| Crystal | Space group | Functional | Remark | Photon energy at which the direct absorption coefficient reaches 1 μm⁻¹ [eV] | Calculated energy difference ΔE (absorption onset minus band gap) [eV] | Photon energy at which the direct absorption coefficient reaches 10 μm⁻¹ [eV] | Absorption coefficient at 589 nm from direct transitions [per μm] | Maximum theoretical PV efficiency for a 0.5-micrometer-thick absorber (direct absorption only) [%] |
|---|---|---|---|---|---|---|---|---|
| monoclinic Be2AgRbF6 | #15 | r2SCAN shifted to the HSE06 gap | - | 5.96 | 0.66 | 8.40 | 0.00 | 0.0 |
| monoclinic YHo2K3O6 | #12 | r2SCAN shifted to the HSE06 gap | 4f levels left out | 5.84 | 0.24 | 5.96 | 0.00 | 0.0 |
| Au2InGaO6 | C2/c | r2SCAN shifted to the HSE06 gap | - | 3.38 | 0.65 | 3.85 | 0.00 | 3.9 |
| NaNpBr4 | Imma | r2SCAN+rVV10 shifted to the HSE06 gap | - | 3.30 | 0.18 | 3.39 | 0.00 | 2.3 |
| monoclinic InK2Rb3Cl6 | #12 | r2SCAN+rVV10 shifted to the HSE06 gap | - | 4.38 | 0.13 | 4.73 | 0.00 | 0.0 |
| InGe2TaO8 | I-4m2 | r2SCAN shifted to the HSE06 gap | - | 5.56 | 0.31 | 5.93 | 0.00 | 0.0 |
| BaLaNpO6 | P-31c | r2SCAN shifted to the HSE06 gap+SOC | - | 2.93 | 0.07 | 4.40 | 0.00 | 4.7 |
| orthorhombic C12H12NaO12Y | #20 | r2SCAN+rVV10 shifted to the HSE06 gap | - | 4.47 | 0.70 | 4.51 | 0.00 | 0.0 |